formula; symmetry; case; functional; result
Ti2V3Fe; R-3m; neutral Fe antisite on the vanadium site, 24-site supercell, all Δμ = 0 relative to the elemental phases; DFT-PBEsol; defect formation enthalpy ΔHf -0.7 eV
EuAgSeF; -; (101) surface slab, film thickness ~11 Å; DFT-HSE06; largest atomic spin magnetic moment 6.870 μ_B